Computed values

1. Bi3Zn4Sr4AsF4 (space group I4mm, No. 107): HISS (remark: doubtful: it includes the strain energy of another functional's geometry) energy of mixing from SrZnBiF and SrZnAsF in the P4/nmm structure 11.32 meV/atom